First-principles data

[r2SCAN ΔSCF on r2SCAN+rVV10 geometries] a-Si2N2O whose surface holds 1.7 NH2, 3.4 OH and 3.4 NH per nm², N atom (bonded to 2 C and Hf; accepting an H bond from N; one of 4 alike) of intact adsorbed Hf(NMe2)4, adsorbed at an areal density of 0.85/nm² (remark: its lab check passed, but had no case like this; one small patch, and a learned potential made the glass; the surface is metastable, as it has a lower form): N 1s core ionization energy (relative to the vacuum level of the surface with no adsorbate, calibrated using one experimental peak) = 402.51 eV, N 1s binding energy shift relative to the substrate peak = 0.32 eV, initial-state contribution to the substrate-referenced nitrogen 1s binding-energy shift = 0.28 eV, N 1s core-level shift from the substrate line (final-state part only) = 0.04 eV
[DFT-HSE06] alpha-Al2O3, defect pair of a substitutional La impurity at the Al site and a substitutional Ga impurity at the Al site (La_Al–Ga_Al), charge +1, spin 1/2, about C1 symmetry, nucleus: O with 2 Al at 1.89 to 1.94 Å, 1 Ga at 1.94 Å, 1 O at 2.13 Å and 1 La at 2.22 Å, 2.13 Å from the atom with the most spin: net p-electron spin within the atom's projector augmented-wave sphere = 0.275 electrons